formula  system  theory  remark  mean adsorption energy per O atom (O taken from gaseous H2O minus H2, negative if exothermic) [eV]
a layer of atomic O on the Cu(111) surface  15.8 O atoms/nm²  BEEF-vdW on rescaled rev-vdW-DF2 geometries  the same calculation in rev-vdW-DF2 missed its lab check on pure metals; magnetic, but relaxed without spin; metastable, as a structure with a displaced host atom lies over 1 eV lower  2.39